Formula, Space group, System, Theory, Remark, Result
reaction ZrCl4* + Al* → ZrCl3* + AlCl* on Al-terminated D023-ZrAl3(110), -, -, rev-vdW-DF2, "this method missed its lab check; the saddle is only one stage's, and another may be higher; the barrier may be too low, as DFT didn't follow the whole path; DFT didn't follow the whole path", activation barrier from the separately adsorbed reactants 1.06 eV
tetragonal strontium titanium trioxide, I4/mcm, "W_Ti, charge +1, spin 1/2, about C1 symmetry, nucleus: W with 6 O at 1.88 to 1.97 Å, part of the defect and with the most spin", PBEsol on HSE06 geometries, some of the distortion may be the host's own, net spin on the atom (in its Voronoi cell) 0.200 electrons
HfZrO4, Pc, "Al on Hf's site next to interstitial H, polar orthorhombic phase, Hf and Zr in alternate (001) planes, charge -1, spin 1/2, about C1 symmetry, nucleus: Zr with 7 O at 2.07 to 2.25 Å, 3.54 Å from the atom with the most spin", r2SCAN on HSE06 geometries, "hardly checked against measurements for such a metal; this charge is never the stable one; much of the isotropic part may be the PAW potential's error; the isotropic part is numerically unsure by about 3 MHz; the orbital term is left out, and may be large; the isotropic part lacks core polarization; in a test radical the isotropic part was over 25% off the all-electron value", isotropic ⁹¹Zr hyperfine coupling a -11.1 MHz
tetragonal ordered Mg0.5Zn0.5Se, P-4m2, "Si_Se, an ordered alloy, in the growth that favours it most, with chemical potentials relative to the elements of 0 eV for Si and -1.66 eV for Se", r2SCAN+rVV10 with HSE06 band edges, an unsure finite-size correction; not checked against measurements, formation energy with Fermi level at valence band top (charge +3) 0.98 eV
1T-hafnium(IV) sulfide, -, Na_Hf, r2SCAN+rVV10 with HSE06 band edges + a polaron self-interaction correction, may be too deep, transition level above valence band (-2/-3) 0.53 eV; transition level below conduction band (-2/-3) 1.32 eV
monoclinic zirconium(IV) oxide, -, "Pb_Zr, charge +1, spin 1/2, about C1 symmetry", hybrid DFT (HSE06), -, net spin on all the O atoms 1.04 electrons; net spin on all the Pb atoms 0.00 electrons; net spin on all the Zr atoms -0.04 electrons
"amorphous multicomponent oxide with In, Ga and Zn cations in a mole ratio of 10:1:1", -, "O atom (bonded to 4 In; 2.57 Å from the defect) at an O vacancy holding two H (charge +2; as one H on metal and a hydroxyl; the missing O was bonded to 2 Ga and 1 Zn; nearest metals Ga at 1.8 Å, Zn at 1.9 Å, Ga at 2.8 Å, Ga at 3.2 Å and In at 3.5 Å)", DFT (r2SCAN), "not checked against measurements; a learned potential made the glass; without the cell's charged background, about 0.2 eV higher per unit of positive charge; with the core hole its sign may differ", initial-state O 1s binding-energy shift (relative to its element's mean in the defect-free film) 0.09 eV; initial-state O 1s binding-energy shift (relative to the same atom without the defect) -0.04 eV
2H-moly disulfide, P63/mmc, "C_S-C_S pair, 2H polytype, at the measured lattice, charge -1, D3h symmetry, local vibrational mode: the 3rd highest of 5, shared by the defect's C and C, 2-fold degenerate", DFT (PBEsol), -, harmonic wavenumber 635 cm-1
polar orthorhombic (Pca21) Hf0.5Zr0.5O2, -, "(101) film at -1% biaxial strain, one quasi-random Hf16Zr16O64 cell, uniform polarization reversal with oxygen crossing the cation planes, through Pbcm", DFT (r2SCAN), not checked against measurements, switching barrier 153.8 meV per formula unit; spontaneous polarization (half the charge switched along c) 67.6 μC/cm²
amorphous Ta2O5, -, "reaction Ta-O + CH3OH → Ta-OCH3 + H-O of one molecule with one Ta-O bond, at one 2.11 Å bond picked as typical, with the attacked Ta bonded to 6 O, and the leaving O to 3 Ta at angles of 104° and 127° to the bond, in the product", r2SCAN+rVV10, a learned potential made the glass; other bonds change too; the attacked bond doesn't fully break, distance from the attacked Ta to the leaving O 2.19 Å; distance from the attacked Ta to the molecule's O 2.10 Å; distance from the molecule's O to the transferred H 3.67 Å; distance from the leaving O to the transferred H 1.03 Å
amorphous In-Ga mixed oxide with a molar In-to-Ga ratio of 1:2, -, O atom (of those within 4 Å) whose 1s level changes most at an O vacancy (charge 0), LAK with a full core hole on r2SCAN geometries, such values missed their lab check; a learned potential made the glass; some sites may ionize in a larger cell; some sites include a lasting rearrangement of the glass, "shift of the onset of the O K-edge absorption (relative to the same atom without the defect, highest of 33 sites) 0.55 eV; scatter (1σ) of the shift of the onset of the O K-edge absorption (over 33 sites) 0.36 eV; shift of the onset of the O K-edge absorption (relative to the same atom without the defect, mean over the 4 sites where it's bonded to 3 Ga) -0.16 eV; shift of the onset of the O K-edge absorption (relative to the same atom without the defect, mean over the 9 sites where it's bonded to 2 In and 1 Ga) -0.38 eV; shift of the onset of the O K-edge absorption (relative to the same atom without the defect, mean over the 3 sites where it's bonded to 2 In and 2 Ga) -0.04 eV; shift of the onset of the O K-edge absorption (relative to the same atom without the defect, mean over the 14 sites where it's bonded to 1 In and 2 Ga) -0.21 eV"
a Ge dangling bond (backed by two Si and one Ge) with added O near the interface of SiO2 on relaxed Si0.5Ge0.5(001), -, 0.9 Å into the Si0.5Ge0.5 from interface 1, hybrid DFT (HSE06), one site in one model; shallow levels aren't counted; a lower structure may be missing; the passivant also bonds to other atoms; its rebonding leaves an atom further out short of a bond, stable charge with the Fermi level at the VBM of Si0.5Ge0.5 1 e; stable charge with the Fermi level at the CBM of Si0.5Ge0.5 -1 e
α-cristobalite SiO2(101) surface with 4.9 single silanol groups/nm², -, "reaction Zn-O-H* + SiH(NMe2)3 → Zn-O-SiH(NMe2)2* + HNMe2 (next cycle's ligand exchange; following O-H* + ZnMe2 → O-ZnMe* + CH4 and then O-ZnMe* + H2O → O-Zn(OH)* + CH4; the grafted Zn is bonded to one O and one OH of the surface), 1.63 nm² cell", r2SCAN+rVV10, the reference surface relaxed to a lower form, H-N distance at the transition state (a bond that the reaction forms) 1.03 Å; Si-O distance at the transition state (a bond that the reaction forms) 2.40 Å; O-H distance at the transition state (a bond that the reaction breaks) 2.12 Å; Si-N distance at the transition state (a bond that the reaction breaks) 1.88 Å
amorphous In-Ga mixed oxide with a molar In-to-Ga ratio of 1:5, -, "O atom (bonded to 3 Ga at 1.87 to 2.00 Å), defect-free, quenched sample 3", r2SCAN with semicore states, such values missed their lab check; a learned potential made the glass, quadrupole coupling C_Q of ¹⁷O 5.17 MHz
amorphous Ga-Zn mixed oxide with a molar Ga-to-Zn ratio of 1:1, -, "O atom (of a hydroxyl; neighbours Zn at 1.92 Å (which has 4 O), Zn at 2.11 Å (4 O), Zn at 2.21 Å (4 O); H at 0.976 Å; 0.98 Å from the defect) at interstitial H (charge +1; as a hydroxyl; nearest metals Zn at 2.4 Å, Zn at 2.4 Å, Zn at 2.4 Å, Zn at 2.7 Å and Ga at 2.7 Å), 1 eV broadening, energy scale calibrated to ZnO's measured peak", r2SCAN with half a core hole, such values missed their lab check; a learned potential made the glass, onset of the O K-edge absorption (where the cross-section reaches 0.25 Mb) 533.73 eV; centroid of the O K-edge absorption (over 528 to 548 eV) 539.96 eV; peak energy of the O K-edge absorption (1st of 2 peaks) 536.7 eV; peak energy of the O K-edge absorption (2nd of 2 peaks) 538.8 eV
amorphous In-Ga mixed oxide with a molar In-to-Ga ratio of 2:1, -, "Ga atom (bonded to 5 O at 1.87 to 2.04 Å), defect-free, quenched sample 4", r2SCAN with semicore states, such values missed their lab check; a learned potential made the glass, quadrupole coupling C_Q of ⁷¹Ga 16.5 MHz